Simulation summary

bare β-Si3N4(10-10) slab, etch step CH3Cl(g) → CH3 (on 1 N) + Cl (on 1 Si), with the surface's N-Si parted (CH3Cl breaking its C-Cl bond), lateral cell size: 1.32 nm²; r2SCAN+rVV10; pre-reaction highest occupied energy level of the slab with respect to vacuum -5.13 eV; LUMO level of the slab before the etch step (E_vac = 0) -3.27 eV; Δμz per cell (TS − initial surface, z pointing out of the surface) 0.53 e Å
Si(111) with a single hydrogen atom chemisorbed on each first-layer silicon atom, etch step (*Si)3Si• + HCl(g) → (*Si)3SiCl + H(g) (the dangling bond taking Cl from HCl), lateral cell size: 1.15 nm²; r2SCAN+rVV10 (remark: its k-points omit Γ, so the gap may be too wide); pre-reaction highest occupied energy level of the slab with respect to vacuum -5.06 eV; LUMO level of the slab before the etch step (E_vac = 0) -3.95 eV; position of the slab's highest occupied electronic level after the step and loss of any gaseous product (vacuum level set to zero) -5.26 eV
clean m-HfO2(-111), in-plane supercell area: 1.31 nm2; HSE06//r2SCAN+rVV10; valence band edge of the slab, referenced to the vacuum level -7.53 eV; conduction band minimum of the slab relative to vacuum -1.91 eV
bare (10-10) surface of AlN, etch step CH3Cl(g) → CH3 (on 1 Al and 1 N) + Cl (on 1 Al) (CH3Cl breaking its C-Cl bond), lateral cell size: 0.93 nm²; r2SCAN+rVV10; pre-reaction highest occupied energy level of the slab with respect to vacuum -5.85 eV; LUMO level of the slab before the etch step (E_vac = 0) -2.73 eV; Δμz per cell (TS − initial surface, z pointing out of the surface) 0.09 e Å
amorphous SiO2 with 4.1 Si-CH3 per nm², etch step (*O)2Si(CH3)2 + HCl(g) → (*O)2SiCl(CH3) + CH4(g) (HCl replacing CH3), at the Si that starts bonded to O at 1.64, O at 1.65, C at 1.84 and C at 1.85 Å, whose 1.84 Å bond breaks, 1.45 nm² cell; r2SCAN+rVV10 (remark: may include the release of crowding strain; one patch of a glass that a learned potential made; one site of one small amorphous model); position of the slab's highest occupied electronic level after the step and loss of any gaseous product (vacuum level set to zero) -7.52 eV; lowest unoccupied energy level of the slab relative to vacuum after the reaction step and removal of any gaseous product -1.13 eV; change in perpendicular dipole moment per cell from the starting surface to the end of the step (positive towards the vacuum, any evolved gas removed) -0.01 e Å
GaN(10-10) passivated with a single NH2 on every outermost Ga and a single H on every outermost N, etch step *Ga + *NH2 + HBr(g) → *Ga-Br + NH3(g) (HBr turning NH2 into NH3), lateral cell size: 0.99 nm²; r2SCAN+rVV10; pre-reaction highest occupied energy level of the slab with respect to vacuum -5.09 eV; LUMO level of the slab before the etch step (E_vac = 0) -2.53 eV; position of the slab's highest occupied electronic level after the step and loss of any gaseous product (vacuum level set to zero) -5.53 eV; lowest unoccupied energy level of the slab relative to vacuum after the reaction step and removal of any gaseous product -2.95 eV
(0001) surface of α-Al2O3 with 0.7 HF per nm² adsorbed on the clean surface, in-plane supercell area: 1.37 nm2; r2SCAN+rVV10; valence band edge of the slab, referenced to the vacuum level -7.02 eV; conduction band minimum of the slab relative to vacuum -1.82 eV
amorphous TiO2 with 4.1 OH per nm², full inhibitor layer of pyridine (bound by pyridine + H* → C5H6N*), 1.46 nm² cell, 1.4 molecules per nm²; r2SCAN+rVV10 (remark: one more molecule would fit; one patch of a glass that a learned potential made); energy of the highest occupied electronic state of the slab with respect to the vacuum level -6.37 eV; conduction band minimum of the slab relative to vacuum -3.24 eV
initially clean GaAs(110) after adsorption of 1.5 Cl atoms per nm², in-plane supercell area: 1.35 nm2; HSE06//r2SCAN+rVV10 (remark: r2SCAN+rVV10 missed its lab check on level shifts); valence band edge of the slab, referenced to the vacuum level -5.77 eV; conduction band minimum of the slab relative to vacuum -4.28 eV
Si0.5Ge0.5(100)-(2×1), with one H on each dimer atom, etch step (*Ge)2(*SiH)GeH + NF2(g) → (*Ge)2(*SiH)Ge• + NHF2(g) (NF2• taking H), 1.22 nm² cell; r2SCAN+rVV10 (remark: its k-points omit Γ, so the gap may be too wide; one random arrangement of the alloy); pre-reaction highest occupied energy level of the slab with respect to vacuum -5.06 eV; LUMO level of the slab before the etch step (E_vac = 0) -3.38 eV; position of the slab's highest occupied electronic level after the step and loss of any gaseous product (vacuum level set to zero) -4.98 eV
initially clean diamond(100)-(2×1) with symmetric dimers after adsorption of 11.9 H atoms per nm², in-plane supercell area: 1.01 nm2; HSE06//r2SCAN+rVV10 (remark: r2SCAN+rVV10 missed its lab check on level shifts; r2SCAN+rVV10's magnetism here may be an artefact); valence band edge of the slab, referenced to the vacuum level -5.11 eV; conduction band minimum of the slab relative to vacuum -1.71 eV
clean monoclinic ZrO2(-111) surface, etch step COF2(g) → COF (on 1 O and 1 Zr) + F (on 1 Zr) (COF2 breaking its C-F bond), lateral cell size: 1.33 nm²; r2SCAN+rVV10; pre-reaction highest occupied energy level of the slab with respect to vacuum -6.88 eV; LUMO level of the slab before the etch step (E_vac = 0) -2.72 eV; Δμz per cell (surface with adsorbed products − initial surface, z pointing out of the surface) -0.38 e Å
monolayer MoS2 with O_S substitutions at a density of 8.6 nm⁻², in-plane supercell area: 1.40 nm2; r2SCAN+rVV10; valence band edge of the slab, referenced to the vacuum level -6.22 eV; conduction band minimum of the slab relative to vacuum -5.72 eV
F-substituted, initially bare wurtzite ZnO(10-10) (6.0 O nm⁻² removed, 2 F added per O removed), in-plane supercell area: 1.34 nm2; r2SCAN+rVV10; valence band edge of the slab, referenced to the vacuum level -7.26 eV; conduction band minimum of the slab relative to vacuum -5.89 eV
H adsorbed on clean Ge(100)-p(2×2) with tilted dimers, 3.1 atoms/nm², in-plane supercell area: 1.28 nm2; r2SCAN+rVV10 (remark: this method missed its lab check on level shifts); valence band edge of the slab, referenced to the vacuum level -4.97 eV; conduction band minimum of the slab relative to vacuum -4.40 eV